Simulation summary

compound	symmetry	system	theory	remark	result
baddeleyite (ZrO₂)	-	Cr_Zr center, charge +1, spin 1/2, about C1 symmetry, nucleus: O with 1 Cr at 2.04 Å and 3 Zr at 2.19 to 2.34 Å, 2.04 Å from the atom with the most spin	HSE06	-	isotropic ¹⁷O hyperfine coupling a 1.25 MHz; axial ¹⁷O hyperfine coupling b (A∥ = a + 2b) 4.20 MHz; quadrupole coupling eQVzz/h of ¹⁷O -2.99 MHz; field-gradient asymmetry η 0.27; net spin on the atom (in its Voronoi cell) -0.004 electrons; net p spin on the atom (in its PAW sphere) -0.009 electrons
Mo	Im-3m	Ru-H pair (Ru on Mo's site and interstitial H), 108-site supercell, 3.61 Å apart, sharing 1 host neighbour, H beside 4 Mo	PBEsol on rescaled r2SCAN geometries	not checked against measurements	binding energy (positive if they attract) -0.002 eV
4H-SiC(112̄0) with 18.6 Cl per nm² adsorbed onto the initially bare surface	-	reaction Cl(g) → Cl(surface), 1.07 nm² slab cell	r2SCAN+rVV10	this method missed its lab check on metals; a rebuilt layer, which a real surface needn't reach	mean reaction energy (from zero up to this coverage) -2.89 eV
α-cristobalite SiO2(101) with 4.9 single silanols per nm²	-	reaction O-H* + In(NMe2)3 → O-In(NMe2)2* + HNMe2 (first ligand exchange), 1.63 nm² cell	r2SCAN+rVV10	not checked against measurements	reaction energy (from the separated reactants to the separated products, at the best site found) -2.04 eV
CO⁺ + Mn(NH₂)(CO)₂ + 2e⁻ fragmentation channel of gas-phase Mn(NH₂)(CO)₃ under electron impact	-	-	B2GP-PLYP-D3(BJ)//ωB97X-D3(BJ)	not checked against measurements; a ground state's spin is unsure; spin-contaminated	thermochemical threshold energy at 0 K 16.29 eV
amorphous InGaZnO_x (In/Ga/Zn molar ratio 1/3/6)	-	O atom (bonded to 1 Ga and 3 Zn; 3.73 Å from the defect) at an O vacancy (charge +2; the missing O was bonded to 1 Ga and 3 Zn; nearest metals Zn at 2.2 Å, Ga at 2.3 Å, Zn at 2.5 Å, Zn at 2.6 Å and Ga at 3.1 Å)	HSE06 on r2SCAN geometries	such values missed their lab check; a learned potential made the glass; includes a lasting rearrangement of the glass	quadrupole coupling C_Q of ¹⁷O 2.43 MHz
CH₃OH on the mixed silicon/titanium-terminated Ti₅Si₃ (0001) surface	-	-	detailed balance with unit sticking on RPBE//rev-vdW-DF2	the same calculation in rev-vdW-DF2 missed its lab check on binding energies; the program warned about an electronic state	log10 of the desorption rate constant in s⁻¹ (200 °C) 11.4; log10 of the desorption rate constant in s⁻¹ (300 °C) 12.1; log10 of the desorption rate constant in s⁻¹ (400 °C) 12.6
GaN(0001) after 5.7 HCl per nm² adsorb on a surface having three Ga–OH and one Ga–H₂O per four top-layer Ga atoms	-	1.05 nm² slab cell	rev-vdW-DF2//r2SCAN+rVV10	a rebuilt layer, which a real surface needn't reach; the polar slab has an unscreened field; the starting surface has a lower form	shift of the vacuum level from the unmodified surface (against the potential deep in the slab) 1.31 eV
product complex of the gas-phase protolysis Cu(P(CH3)3)Cp + N2H4 → Cu(P(CH3)3)(NH2NH) + CpH	-	singlet spin state	PBE0-D3(BJ)//ωB97X-D3(BJ)	not checked against measurements	enthalpy at 298 K relative to the separated reactants 63.6 kJ/mol
amorphous In-Ga oxide (In:Ga = 2:1)	-	In atom (bonded to 6 O; 3.32 Å from the defect) at interstitial H (charge -1; as a hydroxyl; nearest metals In at 2.5 Å, Ga at 2.6 Å, In at 2.6 Å, In at 2.7 Å and In at 3.3 Å)	LAK on r2SCAN geometries	such values missed their lab check, which had only other elements; a learned potential made the glass; metals trap two of the electrons, and in HSE06 such forms are almost never as stable as charge +1	quadrupole coupling C_Q of ¹¹⁵In 114 MHz
TiN (100) (bare starting surface, added hydrogen coverage 2.8 nm⁻²)	-	recoil ejection of TiH from the surface, individual trajectory after a 8.873 eV surface-normal kick toward the vacuum on TiH as a whole, linked to the slab by 5 Ti–N bonds, its Ti located 1.74 Å below the uppermost atom, 0.71 nm² cell at 0 K	r2SCAN molecular dynamics	-	magnetic moment within the TiH's atomic spheres (at 125.8 fs) 2.05 μB
interstitial Ga near the interface of amorphous HfO2 on amorphous In3GaZn2O8	-	3.5 Å into the amorphous HfO2 from interface 1, bonded to 5 O at charge +3, bonded to 1 Hf + 3 O at charge +1	HSE06	one site in one model; one charge is only metastable; not converged with the cell's size; this method missed its lab check	transition level above valence band of amorphous In3GaZn2O8 (+3/+2) 3.40 eV; transition level below conduction band of amorphous In3GaZn2O8 (+3/+2) -1.13 eV; transition level above valence band of amorphous HfO2 (+3/+2) 3.85 eV; transition level below conduction band of amorphous HfO2 (+3/+2) 1.71 eV; transition level above valence band of amorphous In3GaZn2O8 (+3/+1) 2.84 eV; transition level below conduction band of amorphous In3GaZn2O8 (+3/+1) -0.57 eV
amorphous InGaZnO_x (In/Ga/Zn molar ratio 1/2/1)	-	In atom (bonded to 6 O at 2.07 to 2.50 Å), pristine, quenched model 6	r2SCAN with semicore states	such values missed their lab check, which had only other elements; a learned potential made the glass	quadrupole coupling C_Q of ¹¹⁵In 410 MHz
chlorinated (0001) surface of α-Al₂O₃ bearing 5.1 terminal chlorine atoms and 5.1 bridging OH groups per square nanometer	-	etch step *AlCl + HCl(g) → *AlCl-Cl + H (on 1 O) (HCl splitting its H-Cl bond), A_cell = 1.37 nm²	r2SCAN+rVV10	charges from the smooth valence density	Bader charge of the reacting O atom at the transition state -1.56 e; Bader charge of the reacting Al atom at the transition state 2.46 e; Bader charge of the reacting Cl atom at the transition state -0.55 e; Bader charge of the reacting H atom at the transition state 0.47 e
aqueous species Mo(C₃H₂O₄)(H₂O)₄⁺	-	octahedral, quartet, ligand bound by 2 carboxyl O; ligand, in any protonation state: malonate	ωB97M-V/SMD//B3LYP-D4 with no outer waters	-	intrinsic atomic orbital charge on Mo 1.52 e; intrinsic atomic orbital charge on the malonate ligand -1.32 e; mean intrinsic atomic orbital charge per water ligand 0.20 e; intrinsic atomic orbital charge on the most positive H 0.448 e; spin population on Mo 2.84
Ge•(Si₂Ge) dangling bond near the relaxed Si₀.₅Ge₀.₅(001)/SiO₂ boundary	-	1.4 Å into the Si0.5Ge0.5 from interface 1, total charge 0, reaction: Ge• + H2O → Ge-OH + H	RPBE + transition-state theory with a kT/h prefactor	one path at one site in one model; the released atom ends up bonded, not free; more than one step, with one saddle converged; not checked against measurements	log10 of the zero-point-corrected forward rate per second (at 125 °C) -2.7; log10 of the zero-point-corrected forward rate per second (at 400 °C) 3.9; log10 of the zero-point-corrected reverse rate per second (at 125 °C) 6.0; log10 of the zero-point-corrected reverse rate per second (at 400 °C) 9.1
gaseous CuC7H12N3 in the saturated vapor over solid Cu2(C7H12N3)2 (C7H12N3 has SMILES C1CN=C2[N-]CCCN2C1)	-	molecular crystal, space group P21/c, Z = 2 in the primitive cell	rev-vdW-DF2	this method missed its lab check on differences between like compounds; melting and decomposition are ignored; this method overstates metal-organics' vapor pressures, on average over tenfold; this functional's sublimation energies depend on the pseudopotentials	mole fraction (at the temperature where the vapor pressure is 1 Torr) 9.8e-14
a Ge dangling bond (backed by three Si) near the interface of SiO2 on relaxed Si0.75Ge0.25(001)	-	0.5 Å into the Si0.75Ge0.25 from interface 2, total charge 0, reaction: Ge• + H2O → Ge-OH + H	HISS + transition-state theory with a kT/h prefactor	one path at one site in one model; the released atom ends up bonded, not free; the products have a lower arrangement; not checked against measurements	log10 of the zero-point-corrected reverse rate per second (at 125 °C) 5.7; log10 of the zero-point-corrected reverse rate per second (at 400 °C) 8.9
rock salt GaN with Ca on 25% of the cation sites and Nb on 12.5% of the cation sites	-	stress-free, one quasi-random Ga30Ca12Nb6N48 cell	LDA	the same calculation in r2SCAN+rVV10 missed its lab check	energy relative to the wurtzite phase 245.8 meV per formula unit
hydroxylated monoclinic HfO2(-111), with 2.3 terminal OH and 2.3 bridging OH per nm²	-	reaction O-H* + O-ZrCl3* → (O)2ZrCl2* + HCl (later ligand exchange; following O-H* + ZrCl4 → O-ZrCl3* + HCl; the grafted Zr is bonded to two O and one OH of the surface), 1.31 nm² cell	RPBE//r2SCAN+rVV10	not checked against measurements	reaction energy (to the separated products) 1.18 eV; reaction energy (to the separated products, at the best site found) 0.81 eV; reaction energy (to the adsorbed products, before desorption) 1.24 eV; desorption energy of the gaseous product -0.06 eV
amorphous In-Zn oxide (In:Zn = 2:1)	-	O atom (bonded to 3 In and 1 Zn; to 4 In and 1 Zn without the defect; 2.65 Å from the defect) at interstitial H (charge -1; as a hydroxyl; nearest metals Zn at 2.3 Å, In at 2.5 Å, In at 2.7 Å, In at 2.8 Å and In at 2.9 Å)	r2SCAN	not checked against measurements; a learned potential made the glass; it may ionize in a larger cell; metals trap two of the electrons, and in HSE06 such forms are almost never as stable as charge +1; without the cell's charged background, about 0.2 eV higher per unit of positive charge; with the core hole its sign may differ	initial-state O 1s binding-energy shift (relative to its element's mean in the defect-free film) 0.13 eV; initial-state O 1s binding-energy shift (relative to the same atom without the defect) 0.05 eV
ZnS	F-43m	O on S's site at the perfect screw dislocation, Burgers vector 1/2⟨110⟩, line along ⟨110⟩, core structure: shuffle set, in the middle of a six-membered ring, one defect per 15.2 Å of line	HSE06 on r2SCAN geometries	the same calculation in r2SCAN missed its lab check in Si; the core shifts or is rebuilt, so it depends on the defects' spacing	binding energy to the dislocation (positive if they attract, charge 0) 0.34 eV
a single Rh adatom at an A step (with a square microfacet) of Pd(111)	-	-	transition-state theory on PBEsol	the same calculation in r2SCAN+rVV10 missed its lab check on barriers; the adatom is metastable, as it's lower once it enters or rearranges the surface; the prefactor is assumed, and may be tenfold off; only a scale, as the barrier is under 3 kT	rate per path of descending the step by exchange (400 °C) 2.1e+11 s⁻¹
Mo₂C	Pbcn	vacancy-assisted K migration, substituting for Mo, with an Mo vacancy partner, cell setting a < c < b	r2SCAN	-	Bader charge of K (at the transition state) 0.56 e; magnetic moment of K (at the transition state) 0 μB; relaxation volume (at the transition state) 7.6 Å³; shortest K-C distance (at the transition state) 2.36 Å; shortest K-Mo distance (at the transition state) 2.77 Å
Zn-O bond breaking in Zn(OH)(H₂O)₂-OSn(OH)₃ by aqueous oxalic acid, (COOH)2, as a cluster model of an oxide of In, Ga, Zn or Sn (IGZO, ITO and the like)	-	3 additional explicit water molecules, 1 M etchant, pathway in which the metal first binds the incoming group	ωB97M-V/C-PCM//B3LYP-D4	this method missed its lab check; the metal has fewer neighbors than in many solids, so may react far more easily than its film; the metal may hold too few waters; ωB97M-V's barriers on metals are below measured ones; forms with a further bridge, which can be much lower, were left out	Gibbs energy barrier at 25 °C (largest rise from the reactants or any minimum reached first) 7.6 kJ/mol; log10 of the Eyring rate per bond in s⁻¹ (25 °C, 1 mol/L of etchant) 11.5
Ge(111) with every top Ge atom bearing a single H	-	etch step (*Ge)2GeI2 + I2(g) → (*Ge)GeI3 + *GeI (I2 breaking the Ge-Ge back bond; once the site has reacted with 1 HI), 1.25 nm² slab cell	HSE06-D3(BJ)//r2SCAN+rVV10	r2SCAN+rVV10 missed its lab check on barriers; a ligand bridges two atoms, which the equation doesn't show; a lower path may exist; other bonds change too	reverse barrier 0.30 eV
gaseous Si(OH)3(OEt)	-	name: ethoxytrihydroxysilane	G0W0@ωB97X-D3(BJ)//ωB97X-D3(BJ)	not checked against measurements	binding energy of occupied level 15 (counted from the highest, with levels of like energy grouped) 20.9 eV; binding energy of occupied level 16 (counted from the highest, with levels of like energy grouped) 24.2 eV; binding energy of occupied level 17 (counted from the highest, with levels of like energy grouped) 31.3 eV; binding energy of occupied level 18 (counted from the highest, with levels of like energy grouped) 32.3 eV
Rh(CH₂CHCH₂)₃ adsorbed on CH₂CHCH₂-precovered Rh(211) with 2.2 CH₂CHCH₂ per nm²	-	slab cell with a surface area of 1.78 nm²	optB88-vdW//rev-vdW-DF2	the same calculation in rev-vdW-DF2 missed its lab check on clean surfaces; an adsorbed state may be short-lived; it may split as it lands	change in adsorption energy from the clean surface (positive if weaker) 2.13 eV
ZrSiO₄ in the amorphous state	-	reaction Si-O + H2 → Si-H + H-O of one molecule with one Si-O bond, reactant state with adjacent molecule, typical Si–O bond 1.65 Å, attacked Si with 4 O, leaving O bonded to 1 Si and 2 Zr, angles to the bond 98° and 139°	r2SCAN+rVV10	a learned potential made the glass	Bader charge of the attacked Si 3.22 e; Bader charge of the leaving O -1.50 e; Bader charge of the molecule's attacking H 0.00 e; Bader charge of the transferred H 0.01 e
amorphous InGaZnO_x (In/Ga/Zn molar ratio 3/2/1)	-	Ga atom (bonded to 4 O; 3.39 Å from the defect) at an O vacancy (charge 0; the missing O was bonded to 1 Ga and 3 Zn; nearest metals Zn at 1.6 Å, Ga at 1.7 Å, Zn at 2.3 Å, Zn at 2.5 Å and In at 3.2 Å)	HSE06 on r2SCAN geometries	such values missed their lab check; a learned potential made the glass	quadrupole coupling C_Q of ⁷¹Ga 20.5 MHz
C	Fd3̄m	Ir_C center, charge 0, spin 1/2, about C3v symmetry, nucleus: C with 3 C at 1.50 Å and 1 Ir at 1.84 Å, 1.84 Å from the atom with the most spin	r2SCAN on HSE06 geometries	in a test radical the isotropic part was over 25% off the all-electron value	isotropic ¹³C hyperfine coupling a 66.9 MHz; axial ¹³C hyperfine coupling b (A∥ = a + 2b) 36.2 MHz
amorphous InGaZnO_x (In/Ga/Zn molar ratio 5/1/3)	-	Zn atom (bonded to 6 O; to 5 O without the defect; 2.92 Å from the defect) at interstitial H (charge -1; as a hydroxyl; nearest metals Ga at 2.3 Å, Zn at 2.4 Å, In at 2.7 Å, Zn at 2.8 Å and In at 2.9 Å)	LAK on r2SCAN geometries	such values missed their lab check; a learned potential made the glass; it may ionize in a larger cell; metals trap two of the electrons, and in HSE06 such forms are almost never as stable as charge +1; includes a lasting rearrangement of the glass	quadrupole coupling C_Q of ⁶⁷Zn 15.7 MHz